When dissociation of adsorbed Ta(CH₃)₃Cl₂ into Ta(CH₃)₃Cl* and Cl* on Si-terminated TaSi₂(101̄2) is calculated with optB88-vdW//rev-vdW-DF2 (remark: the same calculation in rev-vdW-DF2 missed its lab check), the activation barrier from the adsorbed reactant is 0.24 eV and the energy of the transition state relative to the gas-phase reactant is -0.85 eV.
We ran rev-vdW-DF2 on dissociation of adsorbed SiHOC(CH₃)(CHC(CH₃)(O)) into acac* and SiH* on Mo(110) (acac: acetylacetonate) (remark: this method missed its lab check) and found that its activation barrier from the adsorbed reactant is 0.03 eV.
We ran optB88-vdW//rev-vdW-DF2 on the reaction Rh(EtCp)(chd)* → Rh(chd)* + (EtCp)* on Rh(111) (chd: 1,3-cyclohexadiene) (remark: the same calculation in rev-vdW-DF2 missed its lab check; the path may rise further; only an estimate, as no saddle converged) and found that its activation barrier from the adsorbed reactant is 0.36 eV and its energy of the transition state relative to the gas-phase reactant is -1.15 eV.
When the reaction Co(iPr-amd)* → Co* + iPr-amd* on Si-terminated CoSi2(111) (iPr-amd: N,N'-diisopropylacetamidinate) is calculated with r2SCAN+rVV10//rev-vdW-DF2 (remark: the same calculation in rev-vdW-DF2 missed its lab check; the saddle has no imaginary mode on a rigid slab), the activation barrier from the adsorbed reactant is 0.71 eV.
We ran rev-vdW-DF2 on the reaction cyclo[CCCHCHCH]* → CCHCHCHC* on Ru/Si-terminated CsCl-type RuSi(110) (remark: this method missed its lab check) and found that its activation barrier from the adsorbed reactant is 0.85 eV.
When the reaction Me-amd* → CH3NC(CH3)NCH2* + H* on Ru(10-11) (Me-amd: N,N'-dimethylacetamidinate) is calculated with rev-vdW-DF2 (remark: this method missed its lab check), the activation barrier from the adsorbed reactant is 0.66 eV.
When the reaction SiClI* → SiI* + Cl* on Si-terminated NiSi2(111) is calculated with optB88-vdW//rev-vdW-DF2 (remark: the same calculation in rev-vdW-DF2 missed its lab check), the activation barrier from the adsorbed reactant is 0.22 eV.
We ran RPBE//rev-vdW-DF2 on the reaction Al(iPr-amd)(CH3)2* → Al(iPr-amd)(CH3)* + CH3* on Cu(111) (iPr-amd: N,N'-diisopropylacetamidinate) (remark: the reactant is unbound in this method, so this means little) and found that its activation barrier from the adsorbed reactant is 1.46 eV.
We ran r2SCAN+rVV10//rev-vdW-DF2 on the reaction Mo(N(CH3)2)3(NH2)* → Mo(N(CH3)2)3(NH)* + H* on Mo/N-terminated β-Mo2N(001) (remark: the same calculation in rev-vdW-DF2 missed its lab check) and found that its activation barrier from the adsorbed reactant is 0.93 eV.
We ran rev-vdW-DF2 on the reaction Ti(NH)I4* → Ti(NH)I3* + I* on N/Ti-terminated TiN(100) (remark: this method missed its lab check; the barrier may be too low, as DFT didn't follow the whole path) and found that its activation barrier from the adsorbed reactant is 0.24 eV.
We ran r2SCAN+rVV10//rev-vdW-DF2 on cyclo[C(CH)CHCHCHCH]* → CHCHCHCHCCH* on Si-terminated PtSi(011) (b < a < c) (remark: the same calculation in rev-vdW-DF2 missed its lab check) and found that its activation barrier from the adsorbed reactant is 1.80 eV.
We ran RPBE//rev-vdW-DF2 on the reaction N2* → 2 N* on Si-terminated tetragonal MoSi2(112) (remark: the surface itself rearranges) and found that its activation barrier from the adsorbed reactant is 1.63 eV and its energy of the transition state relative to the gas-phase reactant is 1.69 eV.